Simulation summary

r2SCAN predicts that Y2Pd2Al in C2/c, no. 15 has a 4d orbital population per Y atom (occupied states) of 1.9, a centroid of the occupied Y 4d PDOS (E_F = 0) of -2.28 eV, a 4d orbital population per Pd atom (occupied states) of 9.3, a centroid of the occupied Pd 4d PDOS (E_F = 0) of -3.69 eV, a 3p orbital population per Al atom (occupied states) of 2.4 and a centroid of the occupied Al 3p PDOS (E_F = 0) of -2.44 eV. r2SCAN predicts that La2Rh7 in P6_3/mmc, no. 194 has a 5d orbital population per La atom (occupied states) of 2.1, a centroid of the occupied La 5d PDOS (E_F = 0) of -2.52 eV, a 4f orbital population per La atom (occupied states) of 0.2, a centroid of the occupied La 4f PDOS (E_F = 0) of -1.69 eV, a 4d orbital population per Rh atom (occupied states) of 8.2 and a centroid of the occupied Rh 4d PDOS (E_F = 0) of -2.43 eV. r2SCAN+rVV10 gives C10H10N4NiS4 in C2/c, no. 15 a 1s orbital population per H atom (occupied states) of 0.6, a centroid of the occupied H 1s PDOS (E_VBM = 0) of -6.10 eV, a 3p orbital population per S atom (occupied states) of 4.2 and a centroid of the occupied S 3p PDOS (E_VBM = 0) of -3.33 eV. r2SCAN+rVV10 predicts that NaBi2US6 in R3, no. 146 has a 3p orbital population per S atom (occupied states) of 4.6 and a centroid of the occupied S 3p PDOS (E_VBM = 0) of -2.03 eV. r2SCAN+rVV10 gives C26H29HgNO3 in P1, no. 1 a 2p orbital population per N atom (occupied states) of 3.4, a centroid of the occupied N 2p PDOS (E_VBM = 0) of -3.89 eV, a 1s orbital population per H atom (occupied states) of 0.7, a centroid of the occupied H 1s PDOS (E_VBM = 0) of -5.87 eV, a 5d orbital population per Hg atom (occupied states) of 9.8 and a centroid of the occupied Hg 5d PDOS (E_VBM = 0) of -5.90 eV. r2SCAN gives Y(SeO3)Cl in Pnma, no. 62 a 2p orbital population per O atom (occupied states) of 4.9 and a centroid of the occupied O 2p PDOS (E_VBM = 0) of -2.38 eV. r2SCAN predicts that Cu2NiGeS4 in C2, no. 5 has a 3d orbital population per Cu atom (occupied states) of 9.7, a centroid of the occupied Cu 3d PDOS (E_VBM = 0) of -2.20 eV, a 3d orbital population per Ni atom (occupied states) of 8.5, a centroid of the occupied Ni 3d PDOS (E_VBM = 0) of -2.69 eV, a 4s orbital population per Ge atom (occupied states) of 1.3 and a centroid of the occupied Ge 4s PDOS (E_VBM = 0) of -10.80 eV. r2SCAN predicts that BaIrAl6 in P4/mmm, no. 123 has a 5p orbital population per Ba atom (occupied states) of 5.9, a centroid of the occupied Ba 5p PDOS (E_F = 0) of -13.15 eV, a 5d orbital population per Ir atom (occupied states) of 8.3, a centroid of the occupied Ir 5d PDOS (E_F = 0) of -2.93 eV, a 3p orbital population per Al atom (occupied states) of 2.2 and a centroid of the occupied Al 3p PDOS (E_F = 0) of -2.97 eV. r2SCAN predicts that Ca4RhIn in C2/c, no. 15 has a 4d orbital population per Rh atom (occupied states) of 9.0, a centroid of the occupied Rh 4d PDOS (E_F = 0) of -2.00 eV, a 5s orbital population per In atom (occupied states) of 1.7, a centroid of the occupied In 5s PDOS (E_F = 0) of -5.27 eV, a 5p orbital population per In atom (occupied states) of 3.6 and a centroid of the occupied In 5p PDOS (E_F = 0) of -1.18 eV. r2SCAN+rVV10 predicts that BaPtBi3 in Pmn21 has a 6p orbital population per Bi atom (occupied states) of 3.5 and a centroid of the occupied Bi 6p PDOS (E_F = 0) of -2.85 eV. r2SCAN predicts that Rb2Pt3ZrS6 in Fmmm, no. 69 has a 4p orbital population per Rb atom (occupied states) of 6.0, a centroid of the occupied Rb 4p PDOS (E_VBM = 0) of -11.04 eV, a 5d orbital population per Pt atom (occupied states) of 8.6, a centroid of the occupied Pt 5d PDOS (E_VBM = 0) of -2.78 eV, a 4d orbital population per Zr atom (occupied states) of 2.7 and a 3p orbital population per S atom (occupied states) of 4.6. r2SCAN gives LaPd2F8 in C2/m a 5d orbital population per La atom (occupied states) of 0.8, a centroid of the occupied La 5d PDOS (E_VBM = 0) of -4.47 eV, a 4f orbital population per La atom (occupied states) of 0.2, a centroid of the occupied La 4f PDOS (E_VBM = 0) of -3.51 eV, a 4d orbital population per Pd atom (occupied states) of 8.1 and a centroid of the occupied Pd 4d PDOS (E_VBM = 0) of -2.52 eV. r2SCAN gives ZrVGe in P4/nmm, no. 129 a 4d orbital population per Zr atom (occupied states) of 3.1, a centroid of the occupied Zr 4d PDOS (E_F = 0) of -1.90 eV, a 3d orbital population per V atom (occupied states) of 3.9, a centroid of the occupied V 3d PDOS (E_F = 0) of -1.58 eV, a 4s orbital population per Ge atom (occupied states) of 1.3 and a centroid of the occupied Ge 4s PDOS (E_F = 0) of -9.16 eV. r2SCAN+U gives MgMnSiO5 in P-1, no. 2 a 3d orbital population per Mn atom (occupied states) of 4.8, a centroid of the occupied Mn 3d PDOS (E_VBM = 0) of -4.04 eV, a 3p orbital population per Si atom (occupied states) of 0.9, a centroid of the occupied Si 3p PDOS (E_VBM = 0) of -4.83 eV, a 2p orbital population per O atom (occupied states) of 5.1 and a centroid of the occupied O 2p PDOS (E_VBM = 0) of -3.10 eV. r2SCAN+U gives Na4CoAuO5 in Cmcm a 3d orbital population per Co atom (occupied states) of 6.9, a centroid of the occupied Co 3d PDOS (E_VBM = 0) of -3.84 eV, a 5d orbital population per Au atom (occupied states) of 8.8, a centroid of the occupied Au 5d PDOS (E_VBM = 0) of -4.03 eV, a 2p orbital population per O atom (occupied states) of 5.1 and a centroid of the occupied O 2p PDOS (E_VBM = 0) of -2.15 eV. r2SCAN predicts that Cu4Au3In in Pmma, no. 51 has a 5p orbital population per In atom (occupied states) of 2.7 and a centroid of the occupied In 5p PDOS (E_F = 0) of -3.99 eV. r2SCAN+rVV10 gives C32H24Br4N8O10Zn in P-1, no. 2 a 3d orbital population per Zn atom (occupied states) of 10, a centroid of the occupied Zn 3d PDOS (E_VBM = 0) of -4.01 eV, a 2p orbital population per C atom (occupied states) of 2.5, a centroid of the occupied C 2p PDOS (E_VBM = 0) of -5.06 eV, a 2p orbital population per O atom (occupied states) of 4.7 and a centroid of the occupied O 2p PDOS (E_VBM = 0) of -4.11 eV. r2SCAN gives SrPdGaSn in R3m, no. 160 a 5s orbital population per Sn atom (occupied states) of 1.5, a centroid of the occupied Sn 5s PDOS (E_F = 0) of -7.11 eV, a 5p orbital population per Sn atom (occupied states) of 2.9 and a centroid of the occupied Sn 5p PDOS (E_F = 0) of -2.42 eV. r2SCAN gives YCu6Al6 in Immm, no. 71 a 4d orbital population per Y atom (occupied states) of 2.6, a centroid of the occupied Y 4d PDOS (E_F = 0) of -2.49 eV, a 3d orbital population per Cu atom (occupied states) of 9.7, a centroid of the occupied Cu 3d PDOS (E_F = 0) of -3.73 eV, a 3p orbital population per Al atom (occupied states) of 2.4 and a centroid of the occupied Al 3p PDOS (E_F = 0) of -3.82 eV. r2SCAN predicts that Ti3Ni2RhGa3 in P-62m, no. 189 has a 4s orbital population per Ga atom (occupied states) of 1.2, a centroid of the occupied Ga 4s PDOS (E_F = 0) of -7.25 eV, a 4p orbital population per Ga atom (occupied states) of 2.5 and a centroid of the occupied Ga 4p PDOS (E_F = 0) of -3.24 eV. r2SCAN gives Li9Ge4 in Cmcm a 4s orbital population per Ge atom (occupied states) of 1.5, a centroid of the occupied Ge 4s PDOS (E_F = 0) of -8.34 eV, a 4p orbital population per Ge atom (occupied states) of 3.7 and a centroid of the occupied Ge 4p PDOS (E_F = 0) of -2.21 eV. r2SCAN predicts that La3CdAlS7 in P6_3, no. 173 has a 3p orbital population per S atom (occupied states) of 4.8 and a centroid of the occupied S 3p PDOS (E_VBM = 0) of -1.79 eV. r2SCAN+U gives BaCoAtO6 in P312, no. 149 a 5p orbital population per Ba atom (occupied states) of 5.9, a centroid of the occupied Ba 5p PDOS (E_VBM = 0) of -10.33 eV, a 3d orbital population per Co atom (occupied states) of 7.1, a centroid of the occupied Co 3d PDOS (E_VBM = 0) of -1.99 eV, a 6p orbital population per At atom (occupied states) of 1.6 and a centroid of the occupied At 6p PDOS (E_VBM = 0) of -5.71 eV. r2SCAN predicts that Y3AgCd3Ga2 in P-62m, no. 189 has a 4d orbital population per Y atom (occupied states) of 2.2, a centroid of the occupied Y 4d PDOS (E_F = 0) of -1.74 eV, a 4d orbital population per Ag atom (occupied states) of 9.8, a centroid of the occupied Ag 4d PDOS (E_F = 0) of -5.15 eV, a 4d orbital population per Cd atom (occupied states) of 9.9 and a centroid of the occupied Cd 4d PDOS (E_F = 0) of -8.97 eV.